Calculated properties

Ti7TaC8 (Fm-3m) by DFT-r2SCAN => net magnetic moment 0.00 μB per atom
CuFe₂O₂F₄ (P4₂/mnm) by r2SCAN+U+rVV10 => largest altermagnetic splitting 0.46 eV, mean altermagnetic splitting 0.091 eV, lead of the best altermagnetic order over the best other 13.9 meV per magnetic atom
BaZnGe(101̄3) surface (P6₃/mmc) by DFT-r2SCAN => work function 2.64 eV
Ca₂YP (Pmmn) by DFT-r2SCAN (remark: the magnetic order is undecided) => largest atomic moment 0.05 μB, magnetisation 0.03 T, size of the spin polarisation at Fermi level 19 %
Cu₂Sn₂O₅ (P4₂) by r2SCAN+rVV10 => volume 11.8 Å³ per atom
HfWO₄ (P2₁/c) by DFT-r2SCAN => formation energy -2.92 eV per atom
ZrNF (F-43m) by DFT-r2SCAN => formation energy -2.61 eV per atom
SrScO (Cmcm) by DFT-r2SCAN => density 3.09 g/cm³, energy above competing phases 52 meV/atom, cohesive energy 4.98 eV/atom, states at Fermi level 0.41 per eV per atom